monoclinic HfO2 in P21/c, W on Hf's site next to interstitial H, charge +1, spin 1, about C1 symmetry, nucleus: O with 1 W at 2.12 Å and 3 Hf at 2.15 to 2.27 Å, 2.12 Å from the atom with the most spin by DFT-HSE06 => principal ¹⁷O hyperfine value (smallest in size) 0.26 MHz, principal ¹⁷O hyperfine value (middle in size) 4.25 MHz, principal ¹⁷O hyperfine value (largest in size) -6.09 MHz, core-polarization part of the isotropic ¹⁷O hyperfine coupling 1.65 MHz
θ-Al2O3 in C2/m, Hf on Al's site next to N on O's site, charge -1, spin 1/2, on the Al site with 6 O at a mean 1.93 Å and the O site with 4 Al at a mean 1.93 Å, about Cs symmetry, nucleus: O with 3 Al at 1.77 to 1.86 Å, 3.4 Å from the atom with the most spin by DFT-HSE06 => principal ¹⁷O hyperfine value (smallest in size) -31.8 MHz, principal ¹⁷O hyperfine value (middle in size) -31.9 MHz, principal ¹⁷O hyperfine value (largest in size) -42.2 MHz, core-polarization part of the isotropic ¹⁷O hyperfine coupling 2.07 MHz
HZO (HfZrO$_4$) in Pc, No. 7, Al$_{Hf}$–F$_{O}$ pair, polar orthorhombic phase, Hf and Zr in alternate (001) planes, charge +1, spin 1/2, on the O site with 2 Hf and 1 Zr at a mean 2.11 Å, about C1 symmetry, nucleus: O with 2 Hf at 2.01 to 2.20 Å and 1 Zr at 2.16 Å, 2.72 Å from the atom with the most spin by DFT-HSE06 (remark: a lower, rearranged state exists) => principal ¹⁷O hyperfine value (smallest in size) 0.19 MHz, principal ¹⁷O hyperfine value (middle in size) 0.27 MHz, principal ¹⁷O hyperfine value (largest in size) -17.0 MHz, core-polarization part of the isotropic ¹⁷O hyperfine coupling 4.62 MHz
beta-gallium(III) oxide, Sr$_{Ga}$ defect, charge 0, spin 1/2, on the Ga site with 6 O at a mean 2.00 Å, about C1 symmetry, nucleus: O with 3 Ga at 1.86 to 2.05 Å, 2.38 Å from the atom with the most spin by DFT-HSE06 (remark: a lower, rearranged state exists) => principal ¹⁷O hyperfine value (smallest in size) -16.7 MHz, principal ¹⁷O hyperfine value (middle in size) -17.3 MHz, principal ¹⁷O hyperfine value (largest in size) -165 MHz, core-polarization part of the isotropic ¹⁷O hyperfine coupling 42.3 MHz